When CSe2 (space group Cmce) (at 1 GPa) is calculated with HSEsol (remark: doubtful: it includes the strain energy of another functional's geometry), the enthalpy difference with respect to the R-3c structure is -11.73 meV/atom.